Compound	Symmetry	Case	Theory	Theoretical smallest direct gap [eV]	expt.
lead zirconate	#99	-	LAK	3.235	-
indium monosulfide	-	two-dimensional crystal, uniaxially strained in-plane by +0.75%, normal to a shortest lattice vector	PBE+SOC	2.166	-
Ba2SrTi3O9	#38	-	DFT (r2SCAN)	2.714	-
Mg2SnBr6	-	two-dimensional crystal	HSE06@PBE	3.994	-
LaCuO2	#166	with the lattice vectors of YCuO2	DFT-PBE	2.603	-
BeCd2HgTe4	#6	+1.5% biaxial strain in (010), no Poisson relaxation	PBE0@PBE	1.808	-
LuTa3O9	#11	-1.5% biaxial strain parallel to (100)	HSE06@PBE	5.528	-
tin disulfide	#227	-	HSE06@PBE	2.035	SnS2 (CdI2 type (C6), P-3m1): smallest direct gap = 2.88 eV (direct transition, optical absorption)